* Sr2HfZrO6 [I4/m]: LDA+U (remark: doubtful) directional harmonic mean hole mass ⟨1/m_h*⟩⁻¹ 2.224 m_0
* In4AlP3As2 [R3m], -0.8% (0001) biaxial strain: GFN1-xTB (tight binding) elastic strain energy 1.144 meV/atom, mean biaxial stress (tension positive) -0.910 GPa
* PdNiSn2 [Pmn21]: PET-OMat-S (machine-learned potential) Voigt–Reuss–Hill shear modulus 29.93 GPa, Young's modulus (Voigt–Reuss–Hill average) 81.52 GPa
* Tl3AsS3 [R3m], -1% (11-20) biaxial strain: LDA calculated band-gap energy 0.59 eV
* Sr2TiSnO6 [P4/mmm], under +2.25% shear between [110] and [001]: PBE mean nearest-neighbour (NN) spacing 2.150 Å, shortest center-to-vertex distance in the Sn coordination polyhedron 2.021 Å, largest Sn–ligand distance in the first coordination shell 2.063 Å
* Co4B3 [C2/c]: LDA density 8.109 g/cm3, mean nearest-neighbour (NN) spacing 1.930 Å, a 6.194 Å, length of lattice vector b 4.811 Å, lattice constant c 7.503 Å, β angle of the conventional unit cell 100.7 degrees
* SnSiSe2F2 [Pmn21], at the lattice parameters of SnSiS2F2: LDA calculated lowest direct bandgap 0.708 eV
* Hf2Ti5IrSi8 [Pm], +2.4% (010) biaxial strain: r2SCAN a 6.615 Å, length of lattice vector b 3.659 Å, lattice constant c 10.28 Å, density 6.765 g/cm3, mean nearest-neighbour (NN) spacing 2.509 Å, shortest center-to-vertex distance in the Si coordination polyhedron 2.383 Å
* CaMn2Si2O8 [P1]: PBE+U enthalpy of formation -2.79 eV/atom
* HfSn3Se6S2, two-dimensional structure: LDA ionization potential (IP) 6.25 eV
* GeSSe [P-3m1]: LDA lowest Γ-point phonon frequency excluding acoustic modes (imaginary reported as negative) 28.46 cm⁻¹
* YGaN2 [P-4m2]: PBE static dielectric constant 14.0
* GaAsP2, two-dimensional structure: HSE06@PBE (remark: doubtful) CBM depth below vacuum 4.91 eV
* Nb2Se5 [C2/m], at the lattice parameters of Nb2S5: PBEsol mean nearest-neighbour (NN) spacing 2.391 Å, average distance from the Se site to its first coordination shell 2.476 Å
* Li2HfMoO6 [R3], -1.5% strain applied along the [0001] axis: PBEsol a 5.171 Å, lattice constant c 13.56 Å, density 6.099 g/cm3, mean nearest-neighbour (NN) spacing 1.940 Å, shortest center-to-vertex distance in the O coordination polyhedron 1.843 Å, largest O–ligand distance in the first coordination shell 2.171 Å
* Zr2WVO8 [Cmmm], -1.5% (001) biaxial strain: PBEsol total magnetic moment per atom 0.25 μB/atom
* Co3PO7 [R3m], on the lattice of Fe3PO7: PBEsol total magnetic moment per atom 1.02 μB/atom
* epsilon-Mn: PBEsol density 8.843 g/cm3, mean nearest-neighbour (NN) spacing 2.435 Å, a 2.452 Å, lattice constant c 3.963 Å, d_min(Mn–any atom) 2.435 Å; vs experimental value: Mn (alpha, I-43m): density 7.44 g/cm³ (293 K)
* GeBi3SbSe7 [P3m1]: r2SCAN electron effective mass 0.16 m_0
* FeS [Fm-3m]: PBEsol (remark: not the ground state; doubtful) elastic modulus C12 12.71 GPa, Poisson's ratio (Hill) 0.323
* KTaO2S [P4/mmm], at 15 GPa: GW (G0W0@PBE) calculated lowest direct bandgap 1.984 eV
* Pb2ZrTiO6 [Imm2]: LDA+U directional harmonic mean hole mass ⟨1/m_h*⟩⁻¹ 0.477 m_0
* Zr3Cu4Ga2 [P-62m]: SevenNet-0 (machine-learned potential) bulk modulus B 130 GPa
* AlN [F-43m]: PBEsol Voigt–Reuss–Hill shear modulus 117.3 GPa, Young's modulus (Voigt–Reuss–Hill average) 294.0 GPa, elastic modulus C11 282.6 GPa, elastic modulus C12 157.2 GPa, elastic modulus C44 178.1 GPa; vs experimental value: AlN (P63mc): shear modulus 126 GPa (ceramic, hot-pressed), Young's modulus 308 GPa (298 K)
* BaCu2SnSe4 [Ama2], -1% biaxial strain in the (001) plane: PBE largest Sn–ligand distance in the first coordination shell 2.606 Å, out-of-plane strain ε_⊥ for the (001) orientation 0.640 %
* Al2NP [P3m1], -2.25% biaxial strain in the (10-10) plane: LDA lowest Γ-point phonon frequency excluding acoustic modes (imaginary reported as negative) 143.0 cm⁻¹
* HfO2 [Pca21], +4.5% shear strain between [100] and [010]: PET-MAD-S 1.6 (machine-learned potential) elastic strain energy 9.314 meV/atom, shear stress τ 5.913 GPa
* MoGa2B2 [Imm2]: LDA (remark: doubtful: it includes the strain energy of another functional's geometry) enthalpy of formation 0.11 eV/atom
* W2MoGeSi5 [Fmm2], +1.6% (001) biaxial strain: LDA largest Ge–ligand distance in the first coordination shell 2.676 Å, out-of-plane strain ε_⊥ for the (001) orientation -0.559 %
* AuIn [R-3m]: PBEsol+SOC DOS within ~0.2 eV of E_F 0.360 states/eV per atom
* InGaN2 [P3m1]: PBEsol+D3(BJ) volume per atom 13.4 Å³/atom
* MoSn3S8 [R-3m]: MACE-MPA-0 (machine-learned potential) (remark: without LO-TO splitting) ω_max(Γ) 299 cm⁻¹